First-principles data

formula & space group & case & theory & remark & result \\
\hline
Cu3Au-type Ir$_{3}$V & - & -1.5% [001] uniaxial strain & HSE06 & - & calculated electronic band gap 0.00 eV \\
In4NP2As & P-4m2 & - & r²SCAN & without LO-TO splitting & maximum zone-center phonon frequency (no LO-TO splitting) 404 cm-1 \\
cubic HfFe$_{5}$ intermetallic & F-43m, No. 216 & under 2.5 GPa & optPBE-vdW & - & DOS within ~0.2 eV of E$_{F}$ 0.857 states/eV per atom; spin polarisation in the vicinity of the Fermi level -23.43 %; maximum atom-resolved spin moment 2.787 μ_B \\
tetragonal Zn$_{2}$BaGeSi & I4mm, No. 107 & - & PBEsol & - & bulk elastic modulus 66 GPa \\
tetragonal indium gallium aluminum antimonide In$_{3}$GaAl$_{2}$Sb$_{6}$ & P-4m2, No. 115 & - & PBEsol & doubtful: the gap is so narrow that the bands may be inverted & orientationally averaged effective hole mass (harmonic average) 0.045 m_e \\
Li3Sc3Ag3Al2Ga & Imm2 & - & r²SCAN & - & a 4.554 Å; cell length b 13.67 Å; unit-cell edge length c 6.443 Å; mass per unit volume 4.994 g/cm3; mean nearest-neighbour (NN) spacing 2.770 Å; shortest bond length from Ga to its first coordination sphere 2.766 Å \\
SrAg2S2 & I41/amd & +2% uniaxial strain along [110] & HSE06 & - & average transverse strain -0.559 % \\
trigonal AlGa$_{2}$PAs$_{2}$ & P3m1, No. 156 & (0001) biaxial strain, ε = +0.75% & r²SCAN & without LO-TO splitting & maximum zone-center phonon frequency (no LO-TO splitting) 407 cm-1 \\
triclinic tin lead gold iodide SnPbAuI$_{7}$ & P1, No. 1 & - & rev-vdW-DF2 & - & volume per atom 39.7 Å^3/atom \\
Ti4AuAsN2 & P-6m2 & - & MACE-MPA-0 (machine-learned potential) & - & bulk elastic modulus 168 GPa \\
tetragonal CdCuZn$_{2}$ intermetallic & P4/mmm, No. 123 & - & r²SCAN & - & c-axis resistivity scaling figure of merit (ρ$_{0λ}$) 12.54 10⁻¹⁶ Ω m² \\
In4AlPSb4 & I-4m2 & - & r2SCAN+SOC & - & volume per atom 31.9 Å^3/atom \\
cubic cesium rubidium gold iodide CsRbAuI & F-43m, No. 216 & - & r²SCAN & - & E$_{f}$ -1.07 eV atom⁻¹ \\
orthorhombic barium cadmium fluoride BaCdF$_{4}$ & Cmcm, No. 63 & - & HSE06 & - & calculated electronic band gap 5.79 eV \\
BaMgO2 & P4/nmm & at 8 GPa & rigid-ion Morse (force field) & - & volume per atom 14.1 Å^3/atom \\
rhombohedral indium lithium iodide In$_{4}$LiI$_{5}$ & R-3m, No. 166 & - & PBEsol & - & conduction-band effective mass 0.33 m_e \\